First-principles data

Ti2WAl (space group Fm-3m) by DFT (PBEsol) => volume 15.6 Å³ per atom
MgAl2GeN4 (space group Amm2) by DFT (r2SCAN) => volume 11.1 Å³ per atom
Pt3SeS5 (space group Cm, #8) by rVV10 => volume 19.6 Å³ per atom
MnIr3 (space group Pm-3m, #221) by DFT (PBEsol) => volume 13.4 Å³ per atom
CdHg2S3 (space group Imm2, #44) by r2SCAN+rVV10 => volume 25.4 Å³ per atom
trigermanium tetranitride (Ge3N4) (space group I-43d, #220) by DFT (PBEsol) => volume 11.3 Å³ per atom
In4Sc2Ag5Pd (space group I4mm, #107) by DFT (r2SCAN) => volume 19.8 Å³ per atom
La2GaAl5 (space group Amm2, #38) by PET-MAD-S 1.6 (machine-learned potential) => volume 22.3 Å³ per atom